GGA-PBE gives WMo3N4 in P-6m2 (remark: doubtful: it includes the strain energy of another functional's geometry) a ΔE_f of -0.45 eV atom⁻¹.
MACE-MPA-0+D3(BJ) (machine-learned potential) predicts that monoclinic lanthanum yttriate in C2/m has a ΔE_f of -3.69 eV atom⁻¹.
LDA gives tetragonal ordered Sc₀.₅In₀.₅N in P4/mmm (remark: doubtful: it includes the strain energy of another functional's geometry) a ΔE_f of -1.10 eV atom⁻¹.
PET-OMat-S (machine-learned potential) gives monoclinic ZrMo₂WTe₈ in Pm (remark: doubtful: it includes the strain energy of another functional's geometry) a ΔE_f of -0.29 eV atom⁻¹.